Computed values

orthorhombic PtLu₂C in Cmcm, orthorhombic
functional: r2SCAN+rVV10
ρ: 13.28 g cm⁻³
formation energy ΔEcp relative to the most competing phases: 120 meV per atom
atomisation energy per atom: 6.58 eV per atom
density of states at the Fermi level: 0.30 per eV per atom

ZnSb2 in P43212
functional: r²SCAN
ρ: 6.23 g cm⁻³
atomisation energy per atom: 2.19 eV per atom